Simulation summary

We ran HSE12s+SOC on BeZnCd4S6 [Cm] and found that its theoretical bandgap energy is 2.8 eV.
We ran hybrid DFT (HSE06) on Cd4ZnSe2Te3 [R3m] and found that its theoretical bandgap energy is 1.1 eV.
When InGaSeTe [P1] is calculated with HISS, the theoretical bandgap energy is 1.2 eV.
We ran DFT (PBEsol) on Fr₂CdH₄ [I4/mmm] (+1.8% shear strain between [001] and [110]) and found that its theoretical bandgap energy is 1.3 eV.